Calculated properties

| formula | symmetry | system | theory | remark | result |
|---|---|---|---|---|---|
| Sc3Se2S2 | C2/m | +3% biaxial strain in the (001) plane | MACE-MPA-0 (machine-learned potential) | - | lowest optical phonon at the zone centre (negative if imaginary) 81.56 cm⁻¹ |
| triclinic LiCuInAlTe$_{2}$S$_{2}$ | P1 | - | r2SCAN | - | volume 25 Å³ per atom |
| B3As2N | P3m1 | - | PBEsol | - | volume 11 Å³ per atom |
| Mg3CdZn2Se6 | P3m1 | - | WC | - | electron effective mass 0.13 electron masses |
| orthorhombic Mo$_{2}$Co$_{5}$Pt | Amm2 | - | EAM (force field) | doubtful: it relaxed to a cell whose proportions differ from the given one's by over 8% | transverse speed of sound in a polycrystal 2.206 km/s; elastic Debye temperature 316.5 K |
| cubic Ir$_{4}$N | Pm$\bar{3}$m | - | PBEsol | - | volume 13 Å³ per atom |
| CdHgZn4Te6 | P3m1 | - | PBEsol | - | elastic Debye temperature 188.3 K |
| Cd2Mg2SeTe3 | R3m | - | r2SCAN | without LO-TO splitting | highest zone-center phonon 276 cm⁻¹ |
| tetragonal CdZn$_{2}$SeTe$_{2}$ | I$\bar{4}$m2 | - | LDA | - | volume 28 Å³ per atom |
| CdZn3Se2STe | Cm | - | HSE06 | - | computed band gap 1.8 eV |
| Fe3Cd | Cmmm | - | r2SCAN | doubtful: a reported test of magnetic order or of stability may not show what is said of it | largest spin moment on one atom 2.874 μB |
| tetragonal Li$_{2}$MgZnBi$_{2}$ | P$\bar{4}$m2 | with the lattice vectors of Li$_{2}$MgZnSb$_{2}$ | PET-OMat-S (machine-learned potential) | without LO-TO splitting | highest zone-center phonon 337 cm⁻¹ |
| PbCd2SSe2 | P-3m1 | on the lattice of PbSn2SSe2 | PBEsol | - | computed band gap 0.2 eV |
| trigonal ZrSi$_{4}$C$_{5}$ | P3m1 | - | GFN1-xTB (tight binding) | - | volume 12 Å³ per atom |
| Sm2Rh6BC | Fm-3m | - | PBEsol | - | magnetic moment 1.0 μB per atom |
| kesterite CZTS | - | (001) plane strained biaxially by +2.4%, remaining dimensions unchanged | BEEF-vdW | - | energy relative to the unstrained cell 9.267 meV/atom; mean in-plane stress, positive in tension 2.930 GPa |